compound & symmetry & functional & formation energy from the elements [eV atom⁻¹] \\
\hline
NaHgSb & P4/nmm & LDA & -0.26 \\